formula & space group & theory & result & experimental value \\
\hline
gold indium oxide (AuInO$_2$) & R-3m & r2SCAN & D$_{calc}$ 9.68 g/cc; E$_{coh}$ 4.05 eV/atom & - \\
MgGa2As2Te2S2 & R-3m & r2SCAN+rVV10 & D$_{calc}$ 4.65 g/cc; signed distance to the hull of all other phases (positive above) 41 meV/atom; E$_{coh}$ 3.43 eV/atom; density of states at the Fermi level 0.03 per eV per atom & - \\
Mo2TcGe & P42/mmc & PBEsol & D$_{calc}$ 10.37 g/cc; signed distance to the hull of all other phases (positive above) 46 meV/atom; density of states at the Fermi level 0.61 per eV per atom & - \\
potassium copper oxide (KCuO) & Cmcm & r2SCAN+U & D$_{calc}$ 3.10 g/cc & KCuO (KAgO type, I-4m2): density = 3.32 g/cm³ (X-ray density) \\
Ca$_2$Ge$_2$Li$_2$Se$_3$Sr$_2$Te$_4$ & Cm & r2SCAN+rVV10 & D$_{calc}$ 4.68 g/cc; signed distance to the hull of all other phases (positive above) 58 meV/atom; E$_{coh}$ 3.93 eV/atom & - \\
Ni-Zn-Al compound NiZnAl$_2$ & Fm-3m & r2SCAN & D$_{calc}$ 5.67 g/cc; signed distance to the hull of all other phases (positive above) 199 meV/atom; E$_{coh}$ 3.53 eV/atom; density of states at the Fermi level 0.32 per eV per atom & - \\
IrGeAs & Pmn21 & r2SCAN+rVV10 & D$_{calc}$ 11.13 g/cc; signed distance to the hull of all other phases (positive above) 2 meV/atom; E$_{coh}$ 5.32 eV/atom & - \\
indium aluminum phosphide (In$_4$Al$_3$P$_7$) & I-4m2 & r2SCAN & D$_{calc}$ 3.85 g/cc; signed distance to the hull of all other phases (positive above) 15 meV/atom; E$_{coh}$ 3.67 eV/atom & - \\
Hf3RuOs2 & Cmcm & r2SCAN & D$_{calc}$ 16.03 g/cc; signed distance to the hull of all other phases (positive above) 459 meV/atom; E$_{coh}$ 7.31 eV/atom; density of states at the Fermi level 0.70 per eV per atom & - \\
yttrium tin telluride (Y$_2$SnTe$_4$) & R-3m & r2SCAN+rVV10 & D$_{calc}$ 5.62 g/cc; signed distance to the hull of all other phases (positive above) 76 meV/atom; E$_{coh}$ 4.38 eV/atom & - \\
Ir-Pt compound Ir$_2$Pt & Pnma & HSE06 & D$_{calc}$ 22.34 g/cc; signed distance to the hull of all other phases (positive above) 116 meV/atom & - \\
As$_7$Ge$_8$HfSeTa$_7$ & P4mm & r2SCAN & D$_{calc}$ 10.59 g/cc; signed distance to the hull of all other phases (positive above) 63 meV/atom; E$_{coh}$ 5.26 eV/atom & - \\